| compound | space group | system | method | wavenumber below which modes carry 50% of the heat in a polycrystal with 100 nm grains [cm⁻¹] | wavenumber below which modes carry 90% of the heat in a polycrystal with 100 nm grains [cm⁻¹] |
|---|---|---|---|---|---|
| MnIn2AlS6 | #15 | calculated at 300 K | DFT (r2SCAN) | 37 | 141 |
| CrPTeS3 | #12 | calculated at 300 K | r²SCAN+rVV10 | 47 | 109 |
| Sb3O4F | #14 | calculated at 600 K | DFT (r2SCAN) | 33 | 257 |
| NaTiSi2O6 | P-1 | at 300 K | r²SCAN+U | 112 | 361 |
| LiBeBO3 | #2 | calculated at 300 K | DFT (r2SCAN) | 141 | 330 |
| TlBiP2S6 | #4 | calculated at 300 K | DFT (r2SCAN) | 20 | 83 |
| Ba2HfSnO6 | #225 | calculated at 600 K | DFT (r2SCAN) | 128 | 310 |
| IrSbSe4 | C2/m | at 300 K | r²SCAN+rVV10 | 70 | 127 |
| Na3AuS2 | R-3c | at 300 K | DFT (r2SCAN) | 42 | 140 |
| MgPdPt2O6 | Cmmm | at 300 K | DFT (r2SCAN) | 114 | 267 |
| MgGa2Se2S2 | #166 | calculated at 600 K | r²SCAN+rVV10 | 71 | 120 |
| CaAl2Se4 | #66 | calculated at 600 K | r²SCAN+rVV10 | 60 | 339 |